Within rev-vdW-DF2, an ordered monolayer of the thiol C10H5F17S (R-SH → RS* + ½ H2, R = 1H,1H,2H,2H-perfluorodecyl) on (110) face of bare copper (remark: not checked against measurements; without the metal adatoms that real thiolates bind; a thicker slab binds a little more weakly; a small difference, which magnifies errors) is found to have a grafting energy per additional molecule between grafting densities of 2.79 and 3.19 nm⁻² (negative = favourable) of -1.8 eV and a grafting energy per additional molecule between grafting densities of 3.19 and 3.72 nm⁻² (negative = favourable) of -1.9 eV.

Within rev-vdW-DF2//r²SCAN+rVV10, the reaction Fe* + CH3COOH(g) → Fe(CH3COO)(g) + 0.5 H2(g) at the added Fe atom (originally bonded to 4 Fe) on Fe(110) with an adatom (1.44 nm² cell) (remark: not checked against measurements) is found to have a ΔE_overall per atom removed of 2.98 eV.

polar orthorhombic (Pca21) ZrO₂ with Ge on 3.12% of the cation sites and Sn on 3.12% of the cation sites (zero external stress, one Zr₃₀GeSnO₆₄ SQS supercell, one domain, index 1 for the long axis and 3 for the polar axis, pointing along P relative to fluorite) was studied in DFT-PBEsol (remark: not checked against measurements), where its stress-form piezoelectric constant (e33) equals -1.85 C/m², its stress-form piezoelectric constant (e31) equals -2.23 C/m², its stress-form piezoelectric constant (e32) equals -2.04 C/m², its stress-form piezoelectric constant (e15) equals -0.36 C/m² and its stress-form piezoelectric constant (e24) equals 0.81 C/m².

A C atom (bonded to H, O and 2 C) of intact adsorbed iPrOH on aminated (001) surface of monoclinic HfO₂ with 3.8 bridging NH₂ and 3.8 bridging OH groups per nm² (θ = 0.95 nm⁻²) was studied in HSE06 ΔSCF on r²SCAN+rVV10 geometries (remark: its lab check passed, but had no case like this; the surface is metastable, as it has a lower form), where its E_B(C 1s) (adsorbate-free surface E_vac = 0, calibrated to one experimental line) equals 291.84 eV.

A rhodium-on-barium substitution (Rh_Ba) in rhombohedral TiBaO₃ (R3m, no. 160) was studied in DFT-HSE06, where its closest rhodium–oxygen distance, charge state 0 equals 1.99 Å, its magnitude of the Rh displacement from its lattice site for defect charge 0 equals 1.39 Å, its closest rhodium–oxygen distance, charge state -1 equals 2.06 Å and its magnitude of the Rh displacement from its lattice site for defect charge -1 equals 1.64 Å.

C at a vacancy of Pd near Pd on Al's site in Al₃Pd₂ (P3̄m1, no. 164) (single substitution at one Al site, Wyckoff 2d) was studied in PBEsol + defect scattering theory (remark: not checked against measurements; less reliable, as a host atom has left its site), where its Δρ_0,avg/c in the dilute limit equals 40.5 μΩ cm per at.%.

Within harmonic transition-state theory on rev-vdW-DF2, SiCl₂SiCl₃* → SiCl₃* + SiCl₂* on the Ni/Si-terminated NiSi(010) surface (b < a < c) (remark: this method missed its lab check on barriers; the saddle has no imaginary mode on a rigid slab) is found to have a log10 of the forward rate coefficient in s⁻¹ at 200 °C of 9.3, a log10 of the forward rate coefficient in s⁻¹ at 300 °C of 9.9, a log10 of the forward rate coefficient in s⁻¹ at 400 °C of 10.3 and a log10 k_b (s⁻¹ per site, unit coverages) at 300 °C of 1.8.

Within r²SCAN+rVV10, a loss peak (mostly the O-H stretch of weakly hydrogen-bonded OH bonded to Si) in the infrared difference spectrum (after less before, reacting groups only, field normal to the surface, 20 cm-1 line width) of the step O-SiMe3* + SiH(NMe2)3 → O-SiH(NMe2)2* + SiMe3(NMe2) (earlier: SiMe3(NMe2) binds at O-H and loses NMe2 as HNMe2) on α-cristobalite SiO₂(101) surface with 4.9 single silanol groups per nm² (simulation cell of 1.6 nm²) (remark: such values missed their lab check in r2SCAN+rVV10; the product may have lower forms) is found to have a harmonic frequency ω of 3695 1/cm.